DFT results

K2Zn3SiAs4 (space group C222) by r²SCAN => electronic band gap at the r2SCAN level without SOC 0.59 eV